DFT results

stishovite (SiO2) in P42/mnm, (001) surface, 6.7 Å film / LDA / electron affinity 4.7 eV [observed: SiO2 (phase not stated): electron affinity 0.9 eV]
TaCr2 in P63/mmc, (10-10) surface, 12.6 Å film / PBE (remark: doubtful: it includes the strain energy of another functional's geometry) / surface energy 3.2 J/m^2